First-principles data

## OsAl in Pm-3m, free-standing 0.96 nm diameter [111] nanowire, 28 atoms per repeat, as Al14Os14
DFT (r2SCAN) results
remark: not checked against measurements; magnetic here, unlike the bulk, perhaps spuriously
formation energy per atom relative to the parent bulk crystal at 0 K: 0.983 eV per atom
surface excess energy based on nominal area at 0 K: 2.81 J m-2

## trigonal Cu2Al3 in P-3m1, unsupported Ø 0.86 nm nanowire with [0001] axial orientation, made, modeled as a periodic Al12Cu8 cell of 20 atoms
DFT (r2SCAN) results
remark: not checked against measurements
formation energy per atom relative to the parent bulk crystal at 0 K: 0.601 eV per atom
surface excess energy based on nominal area at 0 K: 1.43 J m-2

## cubic HfN in Fm-3m, unsupported Ø 1.28 nm nanowire with [110] axial orientation, made, modeled as a periodic Hf18N18 cell of 36 atoms
PBEsol on rescaled r2SCAN geometries results
remark: not checked against measurements
formation energy per atom relative to the parent bulk crystal at 0 K: 0.599 eV per atom
surface excess energy based on nominal area at 0 K: 2.71 J m-2

## trigonal Pt2Al3 in P-3m1, free-standing (10-10) nanofilm (thickness 1.17 nm), 10 atomic planes, top and bottom surfaces terminated by aluminum
DFT (r2SCAN) results
remark: not checked against measurements
energy per atom relative to the bulk crystal at 0 K (excess atoms referenced to Al metal): 0.234 eV per atom
surface energy per nominal area at 0 K (excess atoms referenced to Al metal): 1.37 J m-2

## Ta2N in P-3m1, free-standing 1.08 nm diameter [2-1-10] nanowire, 21 atoms per repeat, as Ta14N7
DFT (r2SCAN) results
remark: not checked against measurements; magnetic here, unlike the bulk, perhaps spuriously
formation energy per atom relative to the parent bulk crystal at 0 K: 0.912 eV per atom
surface excess energy based on nominal area at 0 K: 2.95 J m-2

## cubic OsSi in Pm-3m, free-standing (111) nanofilm (thickness 0.42 nm), 5 atomic planes, top and bottom surfaces terminated by silicon
PBEsol on rescaled r2SCAN geometries results
remark: not checked against measurements
formation energy per atom relative to the bulk compound at 0 K (chemical potential of excess atoms taken from silicon in the diamond structure): 0.609 eV per atom
excess energy per unit nominal surface area at 0 K with diamond-structure silicon as the reference for surplus atoms: 1.63 J m-2

## orthorhombic Ru2Si in Pnma, unsupported Ø 0.79 nm nanowire with [010] axial orientation, made, modeled as a periodic Ru10Si5 cell of 15 atoms
DFT (r2SCAN) results
remark: not checked against measurements; magnetic here, unlike the bulk, perhaps spuriously
formation energy per atom relative to the parent bulk crystal at 0 K: 1.150 eV per atom
surface excess energy based on nominal area at 0 K: 2.79 J m-2

## Pt2Si in I4/mmm, free-standing 1.32 nm thick (101) film, 12 atomic layers, both faces Pt-terminated and cut 0.82 Å above the next Si layer
RPBE on rescaled r2SCAN geometries results
remark: not checked against measurements
formation energy per atom relative to the parent bulk crystal at 0 K: 0.158 eV per atom
surface excess energy based on nominal area at 0 K: 1.05 J m-2